According to r2SCAN, Sr₈TiRuO₁₂ [R3̄] has a density of 5.285 g/cm³, a mean distance to the nearest neighbour of 2.216 Å, a lattice constant a of 9.771 Å, a lattice constant c of 11.88 Å and a mean distance from the Ti site to its 6 nearest neighbours of 2.008 Å. According to r2SCAN, CoN [P63mc] has a density of 6.434 g/cm³, a mean distance to the nearest neighbour of 1.817 Å, a lattice constant a of 2.903 Å, a lattice constant c of 5.158 Å and a shortest distance from Co to another atom of 1.817 Å.